DFT results

Crystal	Case	Method	Remark	Result
one Kr atom on free-standing graphene with a six-atom hole (one ring)	-	r2SCAN+rVV10	r2SCAN+rVV10 missed its lab check on the few such cases measured	permeation transition-state energy relative to the gas phase 0.46 eV; physisorption energy (negative if bound) -0.148 eV; energy barrier Eb for crossing the membrane from the physisorption well 0.60 eV
Si on Al's site in a stack of amorphous Al2O3 between Ru(0001) electrodes	2.4 Å from the electrode's outer plane at interface 1, at a site bonded to 3 O + 2 Ru, 10.5×10¹³ per cm²	DFT-HSE06	one site in one model; run without spin; a hybrid's energy for a metal is a doubtful reference; not checked against measurements	formation energy at the electrode's Fermi level (against Si and fcc Al) 0.95 eV